PBEsol gives In2LuAlS6 [R3] a static dielectric constant of 19.0.

r²SCAN gives Ru [Fm-3m] a density of 12.34 g/cm³, a mean distance to the nearest neighbour of 2.680 Å, a lattice constant a of 3.790 Å and a shortest distance from Ru to another atom of 2.680 Å. In the lab, Ru (hcp, P63/mmc) shows a density of 12.2 g/cm³ (293 K).

rSCAN gives TiMo [Cmme] a density of states within about 0.2 eV of the Fermi level of 1.289 states/eV per atom and a mean Fermi velocity of 3.068 10⁵ m/s.

PBEsol gives Rb2K3LiO2Te [Pmm2] a volume of 29.7 Å³ per atom.

r²SCAN gives ScYIr4 [F-43m] a formation energy of -0.84 eV per atom.

PET-OMat-S (machine-learned potential) predicts that MgZnSiS4 [Imma] has a shear modulus (Hill average) of 37.60 GPa, a Young's modulus (Hill average) of 97.36 GPa, a highest zone-centre vibration of the computed cell of 445.3 cm⁻¹, an energy of mixing from Mg2SiS4 and Zn2SiS4 in the Fd-3m structure of 2.016 meV/atom, a Poisson's ratio (Hill average) of 0.295 and a longitudinal speed of sound in a polycrystal of 6.431 km/s.

PBEsol+DMFT predicts that wolframite-type scandium niobate [P2/c] has a largest lasting moment of a d shell in the paramagnet of 0.014 μB and a largest instantaneous moment of a d shell of 1.352 μB.

HISS predicts that BaSrZn4 [Immm] has a density of states within about 0.2 eV of the Fermi level of 0.634 states/eV per atom.

DD-RSH-CAM predicts that LiScC [F-43m] has a theoretical smallest direct gap of 1.658 eV.

LDA gives Rb3Cr3Se2S4 [P1] a largest spin moment on one atom of 2.783 μB.

LDA predicts that Rb2NaRhF6 [Fm-3m] has a theoretical band gap of 1.97 eV.

r2SCAN+D3(BJ) predicts that WMo2S2Se4 [Cm] (-1.2% uniaxial deformation along [010]) has an energy relative to the unstrained cell of 1.758 meV/atom and a uniaxial stress, positive in tension of -2.417 GPa.

HISS gives MgZrTiO5 [Cmc21] (at 2 GPa) a theoretical band gap of 5.85 eV.

HSE06 predicts that K3TeH [Pm-3m] has a theoretical band gap of 3.88 eV.

EAM (force field) predicts that CuPdAg4 [Pmmm] has a lowest optical phonon at the zone centre (negative if imaginary) of 50.39 cm⁻¹.

r²SCAN gives Ca2In [I4/mmm] (remark: doubtful) a resistivity from phonons at 300 K (in the basal plane) of 32.35 μΩ cm and an electron-phonon coupling constant λ of 0.473.

PBEsol gives zinc pyrophosphate [C2/c] a formation energy of -2.03 eV per atom. Experimentally, it has a formation enthalpy of -600 kcal/mol (single crystal, 298.15 K).

PET-OMAD-S+D3(BJ) (machine-learned potential) predicts that Ga5Al2PAs6 [R3m] has a formation energy of -0.30 eV per atom.

r2SCAN+D3(BJ) gives Sb2AsS2 [C2/m] (remark: without LO-TO splitting) a highest zone-center phonon of 330 cm⁻¹.

revTPSS gives AgBaIrH6 [F-43m] a theoretical smallest direct gap of 3.386 eV.

r²SCAN gives FeCoAl2 [Fm-3m] a lattice constant a of 5.661 Å, a density of 6.176 g/cm³, a mean distance to the nearest neighbour of 2.451 Å, a shortest distance from Fe to its first shell of neighbours of 2.451 Å and a longest distance from Fe to its first shell of neighbours of 2.451 Å.

PBEsol gives Ga2AsSb [Cm] (+1.5% uniaxial strain along [100]) an energy relative to the unstrained cell of 1.852 meV/atom and a uniaxial stress, positive in tension of 1.558 GPa.

AM05 gives Ca2AlTaO6 [Fm-3m] a hole mass (harmonic mean over directions) of 1.125 m_e.

HSE06 gives TlSe-type InGaTe2 a volume of 30.7 Å³ per atom.